ScTiCu4GaAl [No. 123], neutral Ga-on-Al antisite defect, 32-site supercell, all Δμ = 0 relative to the elemental phases by PET-OMat-S (machine-learned potential) => formation enthalpy 0.2 eV
In7GaSe6S2 [P1], neutral In vacancy (site 5 of 7), 32-atom cell, from the pure elements by rVV10 (remark: doubtful) => formation enthalpy 2.0 eV
Ga5AlN5P [No. 8], neutral N vacancy (site 3 of 5), 36-site supercell, all Δμ = 0 relative to the elemental phases by TM (remark: doubtful: it includes the strain energy of another functional's geometry) => formation enthalpy 2.4 eV
palladium telluride (Pd7Te) [No. 225], neutral Te vacancy, 32-atom simulation cell, Te-rich chemical potentials by HSE06 (remark: doubtful: it includes the strain energy of another functional's geometry) => formation enthalpy 3.3 eV
Sc3Cu6Ga5 [C2/m], neutral Sc interstitial, 28-atom cell, from the pure elements by HSE06 (remark: doubtful: it includes the strain energy of another functional's geometry) => formation enthalpy 1.4 eV
ScHfAl4 [F-43m], neutral Sc-on-Al antisite, 48-atom cell, from the pure elements by PBEsol => formation enthalpy 1.5 eV
iridium platinum germanide (IrPt3Ge4) [No. 6], neutral Ir-on-Pt antisite defect (site 2 of 3), 32-site supercell, all Δμ = 0 relative to the elemental phases by mBEEF (remark: doubtful: it includes the strain energy of another functional's geometry) => formation enthalpy 0.4 eV
Pd6CuGa [P4/mmm], neutral C interstitial, 32-atom cell, from the pure elements by LDA (remark: doubtful: it includes the strain energy of another functional's geometry) => formation enthalpy 1.3 eV
intermetallic Mg5Zn [No. 155], neutral Zn vacancy, 48-atom simulation cell, Zn-rich chemical potentials by r²SCAN (remark: doubtful) => formation enthalpy 0.9 eV
In3Ga5Se5S3 [No. 156], neutral Se vacancy (site 1 of 5), 64-site supercell, all Δμ = 0 relative to the elemental phases by PET-OMat-S+D3(BJ) (machine-learned potential) => formation enthalpy 2.8 eV
FeAl3Si2 [I4cm], neutral Fe vacancy, 24-atom cell, from the pure elements by AM05 (remark: doubtful: it includes the strain energy of another functional's geometry) => formation enthalpy 3.1 eV
indium aluminum antimonide (In2Al5Sb7) [No. 119], neutral Sb vacancy (site 4 of 4), 28-site supercell, all Δμ = 0 relative to the elemental phases by PBEsol+D3(BJ) (remark: doubtful: it includes the strain energy of another functional's geometry) => formation enthalpy 3.1 eV
barium platinum gallium arsenide (Ba2Pt6GaAs) [No. 166], neutral Ba self-interstitial, 30-site supercell, all Δμ = 0 relative to the elemental phases by MS1 (remark: doubtful: it includes the strain energy of another functional's geometry) => formation enthalpy 1.5 eV
hafnium titanium nitride (Hf6TiN7) [No. 148], neutral H at an interstitial site, 28-site supercell, all Δμ = 0 relative to the elemental phases by r²SCAN => formation enthalpy 1.5 eV
intermetallic HfTaFe4 [No. 164], neutral Fe vacancy (site 3 of 3), 36-site supercell, all Δμ = 0 relative to the elemental phases by PET-OMat-S (machine-learned potential) => formation enthalpy 2.2 eV
intermetallic Ti2CuSn [No. 123], neutral Sn vacancy, 32-site supercell, all Δμ = 0 relative to the elemental phases by r²SCAN => formation enthalpy 3.4 eV
CuHf2Bi3 [P-4m2], neutral Hf interstitial, 24-atom cell, from the pure elements by PBEsol => formation enthalpy 1.4 eV
Cd4SSe3 [No. 6], neutral Se-on-Cd antisite defect (site 5 of 8), 32-site supercell, all Δμ = 0 relative to the elemental phases by HSE06 (remark: doubtful: it includes the strain energy of another functional's geometry) => formation enthalpy 3.5 eV
intermetallic Ti2TaFe [No. 123], neutral Ti-on-Ta antisite defect, 32-site supercell, all Δμ = 0 relative to the elemental phases by HSE06 (remark: doubtful: it includes the strain energy of another functional's geometry) => formation enthalpy 0.0 eV
Fe2Co [I4/mmm], neutral Co-on-Fe antisite, 27-atom cell, Co-rich by PBEsol => formation enthalpy 0.1 eV
RuIr2Co [I-4m2], neutral Ir vacancy (site 1 of 2), 32-atom cell, from the pure elements by HSE06 (remark: doubtful: it includes the strain energy of another functional's geometry) => formation enthalpy -6.4 eV
Cu4Zn8Sn [C2/m], neutral Sn-on-Cu antisite, 26-atom cell, from the pure elements by r2SCAN+D3(BJ) => formation enthalpy 1.9 eV
BaO6Br2 [No. 15], neutral O vacancy (site 1 of 3), 36-site supercell, all Δμ = 0 relative to the elemental phases by PBEsol => formation enthalpy 0.8 eV
SiBi3O7 [No. 173], neutral O vacancy (1-fold site), 44-site supercell, all Δμ = 0 relative to the elemental phases by r²SCAN => formation enthalpy 1.9 eV
hafnium titanium carbide (HfTi2C) [No. 65], neutral Hf vacancy, 36-site supercell, all Δμ = 0 relative to the elemental phases by PBEsol => formation enthalpy 5.0 eV
TiSi2C3 [P3m1], neutral Si-on-C antisite (next to 1 Si and 3 Ti), 54-atom cell, from the pure elements by MACE-MPA-0 (machine-learned potential) => formation enthalpy 2.8 eV
lanthanum gold gallium antimonide (La2Au4Ga3Sb) [No. 115], neutral La vacancy, 30-site supercell, all Δμ = 0 relative to the elemental phases by PBEsol => formation enthalpy 4.1 eV
gallium aluminum arsenide (GaAlAs2) [No. 6], neutral Ga vacancy (site 1 of 3), 48-site supercell, all Δμ = 0 relative to the elemental phases by r2SCAN+SOC (remark: doubtful: it includes the strain energy of another functional's geometry) => formation enthalpy 4.1 eV
indium gallium aluminum phosphide (In2Ga5AlP8) [No. 156], neutral P vacancy (site 6 of 8), 48-site supercell, all Δμ = 0 relative to the elemental phases by HSE06 (remark: doubtful: it includes the strain energy of another functional's geometry) => formation enthalpy 3.7 eV
intermetallic K2NaBi [No. 194], neutral K vacancy, 32-site supercell, all Δμ = 0 relative to the elemental phases by r²SCAN => formation enthalpy 1.3 eV
ZrCoNiZn [F-43m], neutral Co-on-Ni antisite, 32-atom cell, from the pure elements by MACE-MPA-0 (machine-learned potential) => formation enthalpy 0.2 eV
Be2HgZn3Te6 [Cm], neutral Te vacancy (site 1 of 6), 36-atom cell, from the pure elements by r²SCAN => formation enthalpy 3.4 eV